DFT results

- SrCa2F6 (I4/mmm), +1% biaxial strain in the (001) plane: GGA-PBE directionally averaged hole effective mass (harmonic mean) 2.126 m₀, ΔE vs. the undeformed cell 1.411 meV atom⁻¹, average in-plane stress (tensile positive) 1.495 GPa
- Bi2LaO4Cl (No. 123): GGA-PBEsol directionally averaged hole effective mass (harmonic mean) 0.996 m₀
- CuLaS2 (No. 14), at 4 GPa: GGA-PBEsol directionally averaged hole effective mass (harmonic mean) 0.426 m₀
- Na5Cl4Br (R-3m), +2.4% biaxial strain in the (0001) plane: GGA-PBEsol directionally averaged hole effective mass (harmonic mean) 1.305 m₀, ΔE vs. the undeformed cell 2.622 meV atom⁻¹, average in-plane stress (tensile positive) 0.945 GPa
- GeSi2N4 (No. 6): LDA directionally averaged hole effective mass (harmonic mean) 1.094 m₀
- SnTiPb2O6 (No. 225), -1% uniaxial strain parallel to [110]: GGA-PBE (remark: doubtful) directionally averaged hole effective mass (harmonic mean) 0.832 m₀
- Mg2PBr (R3m): RPBE (remark: doubtful) directionally averaged hole effective mass (harmonic mean) 0.449 m₀
- TiMgGeO5 (No. 38), (010)-plane biaxial strain: +2.4%: GGA-PBEsol (remark: doubtful) directionally averaged hole effective mass (harmonic mean) 2.343 m₀